First-principles data

We ran r²SCAN on calcium metaborate(I) (calculated at 300 K) and found that its four phonon percent of heat carrying phonons scattering is 10 and its tunnelling percent of conductivity is 9.
We ran r²SCAN on LaPtAuSn2 intermetallic (space group #11) and found that its field gradient Vzz (Au) is -13.3 ×10²¹ V/m², its field gradient's asymmetry (Au) is 0.11, its quadrupole coupling size (Au) is 175 MHz and its highest NQR line (Au) is 87.9 MHz.
We ran r²SCAN on Y8CuGa2 intermetallic (space group #12) and found that its volume is 27 Å³/atom.
When Pd4Ag intermetallic (space group #71) is calculated with r²SCAN, the spin wave stiffness is 700 meV Å² and the exchange stiffness is 4.3 pJ/m.
When La6AgAu (space group I4/mmm) is calculated with r²SCAN, the field gradient's asymmetry (Ag) is 0.00.
We ran r²SCAN on Ti5Bi intermetallic (space group #65) and found that its electrons outside the atoms per formula unit is 0.47.
When hafnium manganese arsenide (HfMnAs2) (space group #187) is calculated with r2SCAN + SOC, the magnetic anisotropy constant is -0.31 MJ/m³ and the magnetic anisotropy energy is -0.15 meV per magnetic atom.
We ran HSE06 + SOC on the In0.1875Ga0.8125As0.625Sb0.375/In0.375Ga0.625P0.375Sb0.625 heterojunction grown on In0.75Ga0.25As(001) and found that its electron barrier from the first layer into the second is 0.325 eV and its calculated second layer's gap is 0.702 eV.
When Mg-site Fe in monoclinic magnesium wolframate (in the growth regime where the defect forms most readily) is calculated with r2SCAN with HSE06 band edges (remark: further charges may be stable), the formation energy with Fermi level in mid gap is -0.79 eV.
We ran r²SCAN on NiPtCuSn intermetallic (space group #47) and found that its field gradient Vzz (Pt) is -14.5 ×10²¹ V/m² and its field gradient's asymmetry (Pt) is 0.62.
We ran r2SCAN with HSE06 band edges on Ti-site Al in Ti3O3N2 (space group #63) (4c site (0, 0.2, 0.25), in equilibrium with the host's decomposition products) (remark: further charges may be stable) and found that its formation energy with Fermi level in mid gap is 1.47 eV.
We ran HSE on Re on Mo's site next to interstitial H in 2H-MoS2 (space group P63/mmc) and found that its metastable transition level above valence band (+2/+1) is 0.31 eV and its metastable transition level above valence band (+1/0) is 0.27 eV.